DFT results

When a (110)-oriented B2 OsSi surface is calculated with r²SCAN, the surface energy per unit area is 1.89 J/m².

When Zn₃S₂F₂ (P4₂/nmc) is calculated with HSE06, the calculated min. direct gap is 3.45 eV.

When ZnCs₂H₄ (Pnma) is calculated with HSE06, the calculated min. direct gap is 5.01 eV.

We ran HSE06 on a 4-fold vacancy next to a single La atom in polar HfO₂ (Δμ(O) = −4.5 eV) and found that its thermal ionisation energy of the first trapped electron is 2.15 eV, its optical depth of the first trapped electron is 3.46 eV and its effective Hubbard U of the defect is 0.356 eV.

We ran r2SCAN (Freysoldt) on four-coordinate F with Ge and Sr neighbors in ZrO₂ (Δμ(O) = −1.7 eV) (remark: Fermi level 2 eV below the conduction edge) and found that its formation energy E_f is 1.42 eV.

We ran r2SCAN+rVV10 on NbAgTe₂ (P6₃mc) and found that its heat of formation is -0.31 eV per atom.

When Na2PbHg3Cl12 (C2/m) is calculated with HSE06+D3, the heat of formation is -1.07 eV per atom.

When ScPSe (Pnma) is calculated with r2SCAN+rVV10, the mean atomic volume is 18.2 Å³ per atom.

When InGa(BO3)2 (R-3) is calculated with r2SCAN+rVV10, the calculated bandgap is 4.30 eV.

When Zn on P on 2-plane ZnS on Si(110) is calculated with PBEsol, the midgap state density (log10) is 13.40 per eV and cm² and the work of separation is 1.16 J/m².

We ran HSE (25% exact exchange in Si, 33% in Ge) defect energies with mass action on Ga-doped SiGe (35% Ge, [Ga] = 10^20 cm⁻³) grown at 700 °C and found that its log₁₀(p/cm⁻³) is 20.00, its log10 of the compensating charge density in cm⁻³ is 12.79, its decimal logarithm of the solubility in atoms per cubic centimetre is 19.66 and its supersaturation in energy terms is 0.142 eV.

We ran r2SCAN+rVV10 on Tl2Cd2O3 (C2/m) and found that its calculated bandgap is 1.00 eV.

When Be₂ZnS₃ (Imm2) is calculated with r²SCAN, the mean atomic volume is 16.0 Å³ per atom.

We ran r²SCAN on RbSiF5 (Pnma) and found that its mean atomic volume is 14.5 Å³ per atom.

We ran r²SCAN on InIrLa (Pnma) and found that its magnetic moment is 0.00 μB per atom.

When Pd₃Cs₂P₂ (P3̄m1) is calculated with r2SCAN+rVV10, the theoretical density is 4.59 g/cm3, the E_compound − E_competing phases is 393 meV/atom, the E_coh is 3.30 eV per atom and the electronic density of states at the Fermi level N(E_F) is 0.57 per eV per atom.